Q: What does DFT (PBEsol) give for the (110) surface of PtMgLiSb (F-43m) (slab thickness = 6.9 Å)?
A: The surface energy per unit area is 0.6 J m⁻².

Task: estimate the MACE-MPA-0+D3(BJ) (machine-learned potential) result for a neutral Ga vacancy (site 1 of 2) in In2GaAlP4 (Pm) (32-atom cell, from the pure elements).
Answer: energy of formation 3.1 eV

Task: estimate the DFT (PBEsol) result for the (010) surface of MgCdZn2Se4 (Cm) (10.3 Å film).
Answer: computed lowest direct bandgap 1.783 eV

Q: What does HSE06 hybrid DFT give for the (100) surface of AlB<sub>2</sub>P<sub>2</sub>As (C2) (slab thickness = 5.1 Å)?
A: The surface energy per unit area is 1.3 J m⁻².